Computed values

Sn3PoSe8 (R-3m) | r²SCAN+rVV10 | ΔEf -0.35 eV/atom
NaLa2CoO6 (P2_1/c) | r²SCAN+U | ΔEf -2.47 eV/atom